First-principles data

| Crystal | Case | Functional | Remark | Closest-contact distance between adsorbate H and surface N atoms not bonded to each other [angstrom] | Largest change in d(B–H) from the free to the adsorbed molecule [angstrom] |
|---|---|---|---|---|---|
| B2H6 adsorbed on GaN(0001), with NH2 on three in four of the top Ga atoms and NH3 on the rest | coverage 0.95 per nm², intact | r2SCAN+rVV10 | the slab has an unscreened polarization field | 2.60 | 0.010 |